DFT results

| Compound | Space group | Case | Method | Work function [eV] |
|---|---|---|---|---|
| monoclinic Mg5Rh(20-1) slab | No. 12 | a half-occupied layer of Mg termination above Mg and Mg | r²SCAN | 3.35 |
| stannite-type Cu2FeSnSe4(110) slab | - | a half-occupied layer of Se termination above FeSnSe2 | r²SCAN | 5.24 |
| cubic Ir3Sn7(110) slab | No. 229 | Sn termination above IrSn2 | r²SCAN | 4.27 |
| orthorhombic Fe11Si(010) slab | No. 65 | 4 Fe termination above 4 Fe | r²SCAN | 4.91 |
| tetragonal Ca2Rh4ZnGa3(100) slab | No. 115 | CaRh2Ga2 termination above CaRh2ZnGa | r²SCAN | 4.07 |
| tetragonal DyFe4Al8(101) slab | No. 139 | DyFe2Al2 termination above Al | r²SCAN | 3.89 |
| SbP2O6 | Cmcm | (110) surface, ending in SbO over O | r²SCAN | 3.97 |
| VRu2Ir | P1 | (01-1) surface, ending in VIr over RuIr | r²SCAN | 4.99 |